Computed values

WMo3O12, sheet, +2% biaxial strain in its plane by GLLB-SC -> electron effective mass m* 0.82 mₑ